According to r²SCAN, CsAu3In6 in R-3m has a G-modulus of 14 GPa and a Young's modulus (Y) of 37 GPa.